Calculations on a single Pt adatom at a close-packed step of Rh(100) with transition-state theory on r2SCAN+rVV10 with PBEsol's prefactor (remark: this method missed its lab check on barriers; the program warned about an electronic state; the slab's magnetism may be an artefact) yield a rate per path of descending the step by a hop (25 °C) of 4.1e-10 s⁻¹, a rate per path of descending the step by a hop (100 °C) of 9.6e-06 s⁻¹, a rate per path of descending the step by a hop (250 °C) of 0.92 s⁻¹ and a rate per path of descending the step by a hop (400 °C) of 530 s⁻¹.